DFT results

[r2SCAN+rVV10] NbSeO5 in P1, no. 1, Bi_Nb center (6-fold site), site fraction 1/4: substitution energy = 7.32 eV
[r2SCAN] SnSi6C2Ge5 in R3m, no. 160, Pb_Si center (site 5 of 6), site fraction 1/18: substitution energy = 1.47 eV
[HSE06] Mg15Sc in P-6m2, no. 187, Li_Mg center (site 3 of 5), site fraction 1/45: substitution energy = 0.03 eV
[PET-MAD-S 1.6 (machine-learned potential)] SrPdP in P6_3/mmc, no. 194, As_P center, site fraction 1/8: substitution energy = 0.10 eV
[HSE06] SrLaPd2As2 in P-3m1, Ba substituting for Sr, 1 in 4 (remark: doubtful: it includes the strain energy of another functional's geometry): substitution energy = 0.06 eV
[PBEsol] MgZn2Te3 in P21, Al substituting for Zn (site 1 of 2), 1 in 8: substitution energy = 1.18 eV
[HSE06] Sr2AgSn5 in I4mm, Ge substituting for Sn (8-fold site), 1 in 20: substitution energy = 0.10 eV
[HSE06] TlSe-type InGaTe2, Ge_Ga center, site fraction 1/8 (remark: doubtful: it includes the strain energy of another functional's geometry): substitution energy = 1.34 eV
[PBEsol] Ag7Al3 in Pm, no. 6, Au_Ag center (site 3 of 7), site fraction 1/28: substitution energy = -0.29 eV
[HSE06] rhombohedral Bi in R-3m, no. 166, Sb_Bi center, site fraction 1/32: substitution energy = 0.01 eV
[HSE06] Ni2GeO4 in Fd-3m, Sc substituting for Ni, 1 in 8 (remark: doubtful: it includes the strain energy of another functional's geometry): substitution energy = -2.91 eV
[HSE06] Ca2LaNbO6 in Pc, no. 7, Cl_O center (site 6 of 6), site fraction 1/24: substitution energy = 3.27 eV
[OFR2] Ta2VO6 in P42/mnm, Lu substituting for Ta, 1 in 8 (remark: not the ground state; doubtful: it includes the strain energy of another functional's geometry): substitution energy = -2.44 eV
[r2SCAN] Y2CrFe in R3m, Ni substituting for Cr, 1 in 7: substitution energy = -0.77 eV
[r2SCAN] Zr5Ga3O in P6_3/mcm, no. 193, Hf_Zr center (17-fold site), site fraction 1/20: substitution energy = 0.26 eV
[r2SCAN+rVV10] TaIr in I41/amd, Nb substituting for Ta, 1 in 18: substitution energy = 0.15 eV